Simulation summary

r2SCAN+rVV10 gives a (301) slab of Sb₂TeS₂ (No. 62) a surface energy γ of 0.2 J/m².
r2SCAN+rVV10 predicts that a (112̄0) slab of Ag₄Sn₃Se₈ (No. 166) has a surface energy γ of 0.4 J/m².
r2SCAN meta-GGA gives a (101̄0) slab of GdPdZn (No. 189) a surface energy γ of 1.2 J/m².
r2SCAN meta-GGA predicts that a (110) slab of VMo₄Si₃ (No. 140) (a different cut) has a surface energy γ of 2.5 J/m².
r2SCAN meta-GGA predicts that a (0001) slab of RbP₃O₈ (No. 147) (remark: may be polar) has a surface energy γ of 1.6 J/m².
r2SCAN meta-GGA gives a (201) slab of V₂₀Si₄C₇As (No. 35) a surface energy γ of 2.6 J/m².
r2SCAN meta-GGA predicts that the (010) surface of Y4Sb3Se (Cmmm) has a surface energy γ of 0.6 J/m².
r2SCAN meta-GGA gives a (011̄8) slab of Y₄N₃ (No. 166) a surface energy γ of 1.1 J/m².